First-principles data

r²SCAN+rVV10 with HSE06 band edges predicts that AgGaS2(110) (I-42d) grown on ZnSiAs2(110) (I-42d), lattice match 2 (remark: this method missed its lab check) has a valence band offset (AgGaS2 relative to ZnSiAs2) of -0.88 eV and a conduction band offset (AgGaS2 relative to ZnSiAs2) of -0.31 eV. r²SCAN+rVV10 with HSE06 band edges predicts that Ag3PS4(010) (Pmn21) grown on RbTbSe2(0001) (R-3m) (remark: 4f levels left out) has a valence band offset (Ag3PS4 relative to RbTbSe2) of -2.29 eV and a conduction band offset (Ag3PS4 relative to RbTbSe2) of -2.54 eV. r²SCAN+rVV10 with HSE06 band edges gives Ga4GeO8(20-1) (C2/m) grown on WSe2(0001) (P63/mmc) a valence band offset (Ga4GeO8 relative to WSe2) of -4.45 eV and a conduction band offset (Ga4GeO8 relative to WSe2) of -1.62 eV. r²SCAN+rVV10 with HSE06 band edges predicts that BiScO3(010) (Cc) grown on Si3N4(10-10) (P31c) has a valence band offset (BiScO3 relative to Si3N4) of -0.28 eV and a conduction band offset (BiScO3 relative to Si3N4) of -2.84 eV. hybrid DFT (HSE06) gives CuI(110) (F-43m) grown on CdS(110) (F-43m) (remark: not checked against measurements) a valence band offset (CuI relative to CdS) of 1.35 eV and a conduction band offset (CuI relative to CdS) of 1.79 eV. r²SCAN+rVV10 with HSE06 band edges predicts that P-4m2 Ga2AsP(112) [zincblende (110)] on I-42d CuInSe2(110), fit 2 (remark: not checked against measurements) has a valence band offset (Ga2AsP relative to CuInSe2) of 0.03 eV and a conduction band offset (Ga2AsP relative to CuInSe2) of 1.05 eV. r²SCAN+rVV10 with HSE06 band edges gives Pnma LaFeO3(100) on P-43m Cu3TaS4(110) a valence band offset (LaFeO3 relative to Cu3TaS4) of -1.43 eV and a conduction band offset (LaFeO3 relative to Cu3TaS4) of -0.61 eV. r²SCAN+rVV10 with HSE06 band edges predicts that BaNb2O6(010) (C2221) grown on Cu2SiSe3(010) (Cc) has a valence band offset (BaNb2O6 relative to Cu2SiSe3) of -3.60 eV and a conduction band offset (BaNb2O6 relative to Cu2SiSe3) of -0.67 eV. hybrid DFT (HSE06) gives InAs(110) (F-43m) grown on CdZnTe2(100) (P-4m2) [zincblende (110)], lattice match 2 (remark: not checked against measurements) a valence band offset (InAs relative to CdZnTe2) of 0.03 eV and a conduction band offset (InAs relative to CdZnTe2) of -1.21 eV. r²SCAN+rVV10 with HSE06 band edges gives TiO2(100) (P42/mnm) grown on MgTe(10-10) (P63mc) a valence band offset (TiO2 relative to MgTe) of -2.39 eV and a conduction band offset (TiO2 relative to MgTe) of -2.13 eV. r²SCAN+rVV10 with HSE06 band edges predicts that SrSe(100) (Fm-3m) grown on GaP(100) (F-43m) has a valence band offset (SrSe relative to GaP) of -0.78 eV and a conduction band offset (SrSe relative to GaP) of -0.06 eV. r²SCAN+rVV10 with dielectric-dependent hybrid r²SCAN band edges predicts that InP(110) (F-43m) grown on BeTe(110) (F-43m) has a valence band offset (InP relative to BeTe) of -0.04 eV. r²SCAN+rVV10 with HSE06 band edges gives MoSe2(0001) (P63/mmc) grown on ZrSiO4(100) (I41/amd) a valence band offset (MoSe2 relative to ZrSiO4) of 3.29 eV and a conduction band offset (MoSe2 relative to ZrSiO4) of -1.80 eV. r²SCAN+rVV10 with dielectric-dependent hybrid r²SCAN band edges predicts that Ga2O3(100) (C2/m) grown on GaAs(110) (F-43m) (remark: this method missed its lab check) has a valence band offset (Ga2O3 relative to GaAs) of -3.26 eV and a conduction band offset (Ga2O3 relative to GaAs) of 0.87 eV. Experimentally, the interface of GaAs with Ga2O3 has a valence band offset of 2.6 eV (GaAs's edge is the higher, film, oxide grown by MBE, internal photoemission) and a conduction band offset of 0.8 eV (Ga2O3's edge is the higher, film, oxide grown by MBE, internal photoemission). r²SCAN+rVV10 with HSE06 band edges gives SrZrO3(100) (Pm-3m) grown on ZnS(110) (F-43m) a valence band offset (SrZrO3 relative to ZnS) of -1.06 eV and a conduction band offset (SrZrO3 relative to ZnS) of 0.39 eV. r²SCAN+rVV10 with HSE06 band edges predicts that RbI(110) (Fm-3m) grown on Ag2O3(010) (Fdd2) has a valence band offset (RbI relative to Ag2O3) of 0.32 eV and a conduction band offset (RbI relative to Ag2O3) of 3.23 eV.